DFT results

tetragonal NbPd4 (I4/m, #87) by vdW-DF3-opt2 (remark: doubtful: it includes the strain energy of another functional's geometry) → heat of formation -0.38 eV atom⁻¹
tetragonal Fe4Ni5 (I4/mmm, #139) by EAM (force field) → arithmetic mean of the Voigt and Reuss shear moduli 138.8 GPa, polycrystalline Young's modulus (Hill) 356.6 GPa, elastic stiffness coefficient c11 538.2 GPa, elastic stiffness coefficient c12 64.97 GPa, elastic stiffness coefficient c13 222.7 GPa, elastic stiffness coefficient c33 387.3 GPa